zinc-blende GaAs (F-43m), Be on Ga's site next to a vacancy of As, charge -1, spin 1/2, about Cs symmetry, nucleus: As with 4 Ga at 2.44 to 2.49 Å, 2.49 Å from the atom with the most spin, mean of 2 alike | HSE06 (remark: this charge is never the stable one) | quadrupole coupling eQVzz/h of ⁷⁵As 25.8 MHz | field-gradient asymmetry η 0.45 | net spin on the atom (in its Voronoi cell) 0.059 electrons | net s spin on the atom (in its PAW sphere) 0.006 electrons | net p spin on the atom (in its PAW sphere) 0.023 electrons | net d spin on the atom (in its PAW sphere) 0.002 electrons